Computed values

Task: estimate the r2SCAN+rVV10 result for Ag4 Ni1 Te4 (Immm, No. 71).
Answer: formation energy -0.01 eV per atom

Task: estimate the r²SCAN result for Al3 C3 Sc1 (P63/mmc, No. 194).
Answer: formation energy -0.49 eV per atom

Task: estimate the r²SCAN result for Ag1 La2 Nb1 (P2/c, No. 13).
Answer: formation energy -0.06 eV per atom

Q: What does r²SCAN give for As5 Cr3 Hf1 Ti1 (R3m, No. 160)?
A: The formation energy is -0.69 eV per atom.

Q: What does r²SCAN give for Rh6 Sb1 Ta1 (P4/mmm, No. 123)?
A: The formation energy is -0.47 eV per atom.

Task: estimate the r²SCAN result for Y2BeSi2 (Cmcm).
Answer: formation energy -0.75 eV per atom

Q: What does r²SCAN give for cesium tetrafluoroargentate(III) (I4/mcm, No. 140)?
A: The formation energy is -1.92 eV per atom.

Task: estimate the r2SCAN+rVV10 result for O5 Sc2 Sn1 (Pbcn, No. 60).
Answer: formation energy -3.06 eV per atom